Computed values

Al₂Ga₅Zn₂ (Ima2) | DFT (r2SCAN) | electrons per atom (filled shells, Zn 3d): 9.9 | band centre from the Fermi level (filled shells, Zn 3d): -7.74 eV | electrons per atom (filled shells, Ga 4s): 1.2 | band centre from the Fermi level (filled shells, Ga 4s): -5.94 eV | electrons per atom (filled shells, Ga 4p): 2.2 | band centre from the Fermi level (filled shells, Ga 4p): -3.84 eV